First-principles data

DFT (PBEsol) predicts that TeP2O6F2 (P-3) (-0.5% biaxial strain in the (0001) plane) has a calculated bandgap energy of 3.9 eV.